crystal & symmetry & system & functional & result \\
\hline
SbNbN$_2$Cl$_2$ & #160 & strained +2.25% in shear between [1$\bar{1}$00] and [0001] & r2SCAN+rVV10 & strain energy E$_s$ 0.349 meV per atom; τ 0.301 GPa \\
GeSi$_2$ & #8 & +1% strain applied along the [100] axis & DFT (PBEsol) & strain energy E$_s$ 0.905 meV per atom; uniaxial stress (tension positive) 1.398 GPa \\
W$_3$S$_5$Se & - & sheet, +2.25% uniaxial strain along the shortest lattice vector & DFT (PBEsol) & strain energy E$_s$ 5.960 meV per atom; uniaxial stress (tension positive) 2.957 N/m \\
Ba2CuCrF8 & Fmmm & +0.75% biaxial strain in the (100) plane & PET-OMat-S (machine-learned potential) & strain energy E$_s$ 0.563 meV per atom; direction-averaged in-plane stress σ$_{ip}$ (positive for tension) 0.700 GPa \\
LiNaS$_2$ & #156 & (0001)-plane biaxial strain: +1.5%, cell clamped out of plane & PET-OMat-S (machine-learned potential) & strain energy E$_s$ 2.061 meV per atom; direction-averaged in-plane stress σ$_{ip}$ (positive for tension) 1.060 GPa \\
half-Heusler NiHfSi & - & +0.75% strain applied along the [001] axis & DFT (PBEsol) & strain energy E$_s$ 0.613 meV per atom; uniaxial stress (tension positive) 1.750 GPa \\
MoW$_3$O$_{12}$ & #148 & biaxial ε$_∥$ = -1%, (11$\bar{2}$0) plane & PET-OMAD-S (machine-learned potential) & strain energy E$_s$ -1.547 meV per atom; direction-averaged in-plane stress σ$_{ip}$ (positive for tension) -1.329 GPa \\
zinc-blende InAs & - & biaxial ε$_∥$ = -2.4%, (001) plane & DFT (PBE) & strain energy E$_s$ 7.621 meV per atom; direction-averaged in-plane stress σ$_{ip}$ (positive for tension) -1.776 GPa \\
GaInNSb & #160 & biaxial ε$_∥$ = +2.4%, (10$\bar{1}$0) plane & SevenNet-l3i5 (machine-learned potential) & strain energy E$_s$ 5.340 meV per atom; direction-averaged in-plane stress σ$_{ip}$ (positive for tension) 1.521 GPa \\
HfCaAs$_2$ & #166 & biaxial ε$_∥$ = +0.5%, (0001) plane & MACE-MPA-0 (machine-learned potential) & strain energy E$_s$ 0.480 meV per atom; direction-averaged in-plane stress σ$_{ip}$ (positive for tension) 0.667 GPa \\
HfSiC$_2$ & #8 & (001)-plane biaxial strain: -3%, cell clamped out of plane & DFT-LDA & strain energy E$_s$ 36.20 meV per atom; direction-averaged in-plane stress σ$_{ip}$ (positive for tension) -17.63 GPa \\
Ta$_2$SnMnO$_8$ & #12 & biaxial ε$_∥$ = +2.4%, (100) plane & PET-OMat-S (machine-learned potential) & strain energy E$_s$ 6.426 meV per atom; direction-averaged in-plane stress σ$_{ip}$ (positive for tension) 2.758 GPa \\